Calculated properties

We ran r2SCAN, harmonic on GeS2 [I-42d] and found that its lowest optical phonon at Γ (negative if imaginary) by r2SCAN is 102 cm⁻¹, its highest phonon at Γ without the LO shift by r2SCAN is 404 cm⁻¹, its lowest phonon among the waves that double the cell (negative if imaginary) by r2SCAN is 45 cm⁻¹, its most imaginary phonon (negative, or 0 if there is none) by r2SCAN is 0 cm⁻¹, its top of the phonon spectrum by r2SCAN is 420 cm⁻¹ and its mean phonon frequency by r2SCAN is 235 cm⁻¹. We ran r2SCAN, harmonic on Pb15Te16Zn [No. 229] and found that its lowest optical phonon at Γ (negative if imaginary) by r2SCAN is -65 cm⁻¹, its highest phonon at Γ without the LO shift by r2SCAN is 108 cm⁻¹, its lowest phonon among the waves that double the cell (negative if imaginary) by r2SCAN is -65 cm⁻¹, its most imaginary phonon (negative, or 0 if there is none) by r2SCAN is -65 cm⁻¹ and its top of the phonon spectrum by r2SCAN is 119 cm⁻¹. We ran r2SCAN, harmonic on Fe2GaNi5 [No. 123] and found that its lowest optical phonon at Γ (negative if imaginary) by r2SCAN is 142 cm⁻¹, its highest phonon at Γ without the LO shift by r2SCAN is 300 cm⁻¹, its lowest phonon among the waves that double the cell (negative if imaginary) by r2SCAN is 81 cm⁻¹, its most imaginary phonon (negative, or 0 if there is none) by r2SCAN is 0 cm⁻¹, its top of the phonon spectrum by r2SCAN is 309 cm⁻¹ and its mean phonon frequency by r2SCAN is 197 cm⁻¹. We ran r2SCAN+rVV10, harmonic on Cd2Hg2Te5Zn [No. 119] and found that its lowest optical phonon at Γ (negative if imaginary) by r2SCAN is 14 cm⁻¹, its highest phonon at Γ without the LO shift by r2SCAN is 175 cm⁻¹, its lowest phonon among the waves that double the cell (negative if imaginary) by r2SCAN is 13 cm⁻¹ and its top of the phonon spectrum by r2SCAN is 181 cm⁻¹. We ran r2SCAN, harmonic on Ti3O4 [I4/mmm] and found that its lowest optical phonon at Γ (negative if imaginary) by r2SCAN is 106 cm⁻¹, its highest phonon at Γ without the LO shift by r2SCAN is 531 cm⁻¹, its lowest phonon among the waves that double the cell (negative if imaginary) by r2SCAN is 94 cm⁻¹, its most imaginary phonon (negative, or 0 if there is none) by r2SCAN is 0 cm⁻¹, its top of the phonon spectrum by r2SCAN is 570 cm⁻¹ and its mean phonon frequency by r2SCAN is 370 cm⁻¹. We ran harmonic phonons (r2SCAN, with PBEsol+U's Born charges) on As8Ca3CrO32Zr4 [No. 121] (element: Cr) and found that its lowest optical phonon at Γ (negative if imaginary) by r2SCAN is 56 cm⁻¹, its highest phonon at Γ without the LO shift by r2SCAN is 940 cm⁻¹, its lowest phonon among the waves that double the cell (negative if imaginary) by r2SCAN is 53 cm⁻¹, its most imaginary phonon (negative, or 0 if there is none) by r2SCAN is 0 cm⁻¹, its top of the phonon spectrum by r2SCAN is 957 cm⁻¹ and its mean phonon frequency by r2SCAN is 403 cm⁻¹. We ran r2SCAN, harmonic on BaBi2O9Ta2 [No. 42] and found that its lowest optical phonon at Γ (negative if imaginary) by r2SCAN is 7 cm⁻¹, its highest phonon at Γ without the LO shift by r2SCAN is 907 cm⁻¹, its lowest phonon among the waves that double the cell (negative if imaginary) by r2SCAN is 23 cm⁻¹, its most imaginary phonon (negative, or 0 if there is none) by r2SCAN is 0 cm⁻¹, its top of the phonon spectrum by r2SCAN is 907 cm⁻¹ and its mean phonon frequency by r2SCAN is 309 cm⁻¹. When Ge4Hf5 [No. 62] is calculated with r2SCAN, harmonic, the lowest optical phonon at Γ (negative if imaginary) by r2SCAN is 43 cm⁻¹, the highest phonon at Γ without the LO shift by r2SCAN is 264 cm⁻¹, the lowest phonon among the waves that double the cell (negative if imaginary) by r2SCAN is 27 cm⁻¹, the most imaginary phonon (negative, or 0 if there is none) by r2SCAN is 0 cm⁻¹, the top of the phonon spectrum by r2SCAN is 264 cm⁻¹ and the mean phonon frequency by r2SCAN is 152 cm⁻¹. When Hf3Sn [No. 86] is calculated with r2SCAN+rVV10, harmonic, the lowest optical phonon at Γ (negative if imaginary) by r2SCAN is -39 cm⁻¹, the highest phonon at Γ without the LO shift by r2SCAN is 216 cm⁻¹, the lowest phonon among the waves that double the cell (negative if imaginary) by r2SCAN is -35 cm⁻¹, the most imaginary phonon (negative, or 0 if there is none) by r2SCAN is -39 cm⁻¹ and the top of the phonon spectrum by r2SCAN is 216 cm⁻¹. When Bi2OS2 [P4/nmm] is calculated with r2SCAN+rVV10, harmonic, the lowest optical phonon at Γ (negative if imaginary) by r2SCAN is 25 cm⁻¹, the highest phonon at Γ without the LO shift by r2SCAN is 483 cm⁻¹, the lowest phonon among the waves that double the cell (negative if imaginary) by r2SCAN is 13 cm⁻¹, the most imaginary phonon (negative, or 0 if there is none) by r2SCAN is 0 cm⁻¹, the top of the phonon spectrum by r2SCAN is 513 cm⁻¹ and the mean phonon frequency by r2SCAN is 181 cm⁻¹. We ran r2SCAN, harmonic on ZrIrSn [P-62m] and found that its lowest optical phonon at Γ (negative if imaginary) by r2SCAN is 69 cm⁻¹, its highest phonon at Γ without the LO shift by r2SCAN is 215 cm⁻¹, its lowest phonon among the waves that double the cell (negative if imaginary) by r2SCAN is -82 cm⁻¹, its most imaginary phonon (negative, or 0 if there is none) by r2SCAN is -82 cm⁻¹ and its top of the phonon spectrum by r2SCAN is 240 cm⁻¹. We ran r2SCAN, harmonic on InY2 [No. 194] and found that its lowest optical phonon at Γ (negative if imaginary) by r2SCAN is 58 cm⁻¹, its highest phonon at Γ without the LO shift by r2SCAN is 168 cm⁻¹, its lowest phonon among the waves that double the cell (negative if imaginary) by r2SCAN is -88 cm⁻¹, its most imaginary phonon (negative, or 0 if there is none) by r2SCAN is -88 cm⁻¹ and its top of the phonon spectrum by r2SCAN is 177 cm⁻¹. We ran r2SCAN, harmonic on Ca2InN [Cmcm] and found that its lowest optical phonon at Γ (negative if imaginary) by r2SCAN is 48 cm⁻¹, its highest phonon at Γ without the LO shift by r2SCAN is 484 cm⁻¹, its lowest phonon among the waves that double the cell (negative if imaginary) by r2SCAN is 35 cm⁻¹, its most imaginary phonon (negative, or 0 if there is none) by r2SCAN is 0 cm⁻¹, its top of the phonon spectrum by r2SCAN is 490 cm⁻¹ and its mean phonon frequency by r2SCAN is 211 cm⁻¹. When GaTe2Y3 [No. 12] is calculated with r2SCAN, harmonic, the lowest optical phonon at Γ (negative if imaginary) by r2SCAN is 75 cm⁻¹, the highest phonon at Γ without the LO shift by r2SCAN is 182 cm⁻¹, the lowest phonon among the waves that double the cell (negative if imaginary) by r2SCAN is 48 cm⁻¹, the most imaginary phonon (negative, or 0 if there is none) by r2SCAN is 0 cm⁻¹, the top of the phonon spectrum by r2SCAN is 198 cm⁻¹ and the mean phonon frequency by r2SCAN is 124 cm⁻¹. When CaGa2O7Sb2 [No. 155] is calculated with r2SCAN, harmonic, the lowest optical phonon at Γ (negative if imaginary) by r2SCAN is 40 cm⁻¹, the highest phonon at Γ without the LO shift by r2SCAN is 874 cm⁻¹, the lowest phonon among the waves that double the cell (negative if imaginary) by r2SCAN is 27 cm⁻¹, the top of the phonon spectrum by r2SCAN is 895 cm⁻¹, the mean phonon frequency by r2SCAN is 336 cm⁻¹ and the ratio of the lowest phonon gap's upper edge to its lower (1 if there is no gap) by r2SCAN is 1.67. When Ba7MgO48Ta16 [No. 8] is calculated with r2SCAN, harmonic, the lowest optical phonon at Γ (negative if imaginary) by r2SCAN is 16 cm⁻¹, the highest phonon at Γ without the LO shift by r2SCAN is 783 cm⁻¹, the lowest phonon among the waves that double the cell (negative if imaginary) by r2SCAN is 22 cm⁻¹, the most imaginary phonon (negative, or 0 if there is none) by r2SCAN is 0 cm⁻¹, the top of the phonon spectrum by r2SCAN is 783 cm⁻¹ and the mean phonon frequency by r2SCAN is 354 cm⁻¹.